When Ba4MnFeWSbO12 [P42mc] is calculated with DFT-r2SCAN, the average volume per atom is 13.8 Å3/atom. We ran DFT-HSE06 on Ca₂Fe₆O₁₁ [R3̄m] and found that its average volume per atom is 14.8 Å3/atom. We ran DFT-r2SCAN on Mg2Si3(BF4)4F12 [P3] and found that its average volume per atom is 14.0 Å3/atom. We ran DFT-r2SCAN on B₂Y₅ [P3̄m1] and found that its average volume per atom is 27.2 Å3/atom.